DFT-HSE06 predicts that tetragonal LuBi2O4Br (P4/mmm) has a calculated minimum vertical gap between the valence and conduction bands of 2.79 eV.

DFT-r2SCAN predicts that tetragonal CsKPb2F6 (I-42m) has a ΔE_f of -2.68 eV/atom.

r2SCAN+U gives SrMgHf2O6 (Cmcm) a V/N of 12.5 Å³ per atom.

r2SCAN+U+rVV10 gives WCl3 (R-3c) a mass density of 5.41 g/cm³.